When an O dangling bond (backed by one Si) with added H near the interface of amorphous SiO2 on monolayer MoS2 (0.8 Å into the amorphous SiO2 from interface 2) is calculated with HSE06+D3(BJ) (remark: one site in one model; a lower structure may be missing; this method missed its lab check), the binding energy (positive if bound) relative to interstitial H 5.1 Å into the amorphous SiO2 (Fermi level at mid-gap of monolayer MoS2) is 3.46 eV and the binding energy (positive if bound) relative to interstitial H 5.1 Å into the amorphous SiO2 (Fermi level at the CBM of monolayer MoS2) is 3.01 eV. We ran rev-vdW-DF2 on the band of the rock of NH2 bonded to Si (2 modes per cell) at the reacting site after the step N-H* + Si(nPr)(OMe)3 → N-Si(nPr)(OMe)2* + MeOH on β-Si₃N₄(0001) covered with NH₂ (6.0 nm⁻²) and NH (6.0 nm⁻²) (1.5 nm² cell) (remark: such values missed their lab check in r2SCAN+rVV10; the product may have lower forms) and found that its mean harmonic wavenumber weighted by IR intensity is 900 cm⁻¹. We ran r²SCAN on HSE06 geometries on the Sn(Ga)-Mn(Ga) associate in wurtzite GaN (charge +1, spin 2, about C1 symmetry, nucleus: N with 2 Ga at 1.94 to 1.95 Å, 1 Sn at 2.02 Å and 1 Mn at 2.06 Å, 2.06 Å from the atom with the most spin) (remark: in a test radical the isotropic part was over 25% off the all-electron value) and found that its ¹⁴N isotropic hyperfine coupling constant is 6.61 MHz and its axial part b of the ¹⁴N hyperfine interaction (A∥ = a_iso + 2b) is 0.85 MHz. We ran HISS on C on O's site with added H near the interface of amorphous Al2O3 on amorphous InGaZnO4 (6.3 Å into the amorphous InGaZnO4 from interface 2) (remark: one site in one model; a metastable level in HSE06; the passivant doesn't stay bonded at the defect; includes a wider rearrangement of the stack; the same calculation in HSE06 missed its lab check) and found that its trap energy ET − EV for the +4/+3 transition, with respect to the a-InGaZnO₄ valence band is 2.24 eV.